Calculated properties

When Sr5La (P4/mmm) is calculated with DFT (PBEsol), the density of states within about 0.2 eV of the Fermi energy is 1.390 states/eV per atom, the arithmetic mean of the Voigt and Reuss shear moduli is 7.71 GPa, the Young's modulus E in the Hill approximation is 19.65 GPa, the C11 is 29.05 GPa, the C12 is 1.34 GPa and the C13 is 12.71 GPa.
When Cu2HgTiSeTe3 (Cm) is calculated with SevenNet-0 (machine-learned potential), the bulk modulus B0 is 45 GPa.
We ran DFT (PBEsol) on FeCo2S4 (C2/m) and found that its density of states within about 0.2 eV of the Fermi energy is 0.571 states/eV per atom, its near-EF spin polarization is -14.53 %, its arithmetic mean of the Voigt and Reuss shear moduli is 74.12 GPa, its Young's modulus E in the Hill approximation is 184.6 GPa, its maximum atom-resolved spin moment is 0.774 μB and its νH is 0.245.
When Y3Pd2Mg4 (C2/m) (in the Y3Pd2Zn4 lattice) is calculated with r2SCAN meta-GGA, the density of states within about 0.2 eV of the Fermi energy is 0.730 states/eV per atom.